crystal & symmetry & system & method & remark & result \\
\hline
Ga2 S2 Se1 & No. 109 & mercury atom occupying a gallium lattice site, substituted fraction x = 1/12 & r2SCAN meta-GGA & - & a-axis lattice constant 6.931 angstrom; lattice parameter c 10.59 angstrom; average distance from the dopant site to its 4 nearest neighbors 2.590 angstrom; relative change in volume per atom 1.835 % \\
Al2 Pt3 Sr1 & No. 191 & silicon atom occupying an aluminum lattice site, doped with 25% silicon & GGA-PBEsol & doubtful & density of states N(E) averaged over approximately E$_F$ ± 0.4 eV 0.312 states/eV per atom \\